Simulation summary

1. CsNiO₂ (I4̄2d, No. 122), ion: O, by: vacancy, directions: 3: a search for hops corrected in HSE06 (with a learned potential, which alone relaxed some or all structures) O vacancy migration barrier for 3D diffusion (HSE06) 0.60 eV
2. Nd₃YAl₄O₁₂ (R3̄c, No. 167), ion: O, by: vacancy, directions: 3: HSE06 (on a learned potential's structures, which DFT didn't relax again where its forces were small, with any size correction from that potential's own relaxations, and in HSE06's lattice) (remark: here with no correction for the supercell's size) O vacancy migration barrier for 3D diffusion (HSE06) 0.50 eV